Computed values

MgMnO3(0001) slab [#148] / r2SCAN+U / surface energy per unit area 1.11 J m-2
NiAs-type BaO [P63/mmc], (10-10) surface / r2SCAN (remark: perhaps lowered by a distortion) / surface energy per unit area 0.58 J m-2
RbTlZnSiTe4 [C2/c], (110) surface / r2SCAN / surface energy per unit area 0.15 J m-2
Be7SnTe8(0001) slab [#156] / r2SCAN+rVV10 / surface energy per unit area 0.29 J m-2
Pt2SnO6(11-1) slab [#14] / r2SCAN / surface energy per unit area 1.43 J m-2
HfMnNi4Ga2 [R-3m], (11-20) surface / r2SCAN / surface energy per unit area 1.70 J m-2
Si2BP(100) slab [#122] / r2SCAN / surface energy per unit area 1.73 J m-2
TlAuS2(213) slab [#122] / r2SCAN+rVV10 (remark: perhaps lowered by a distortion) / surface energy per unit area 0.25 J m-2